Crystal  Case  Functional  Site spin magnetisation (Voronoi-cell integration) [electrons]
Si  Al_Si-Cr_i associate, charge +1, spin 2, about Cs symmetry, nucleus: Si with 4 Si at 2.33 to 2.41 Å and 1 Cr at 2.55 Å, 2.55 Å from the atom with the most spin  PBEsol on HSE06 geometries  0.084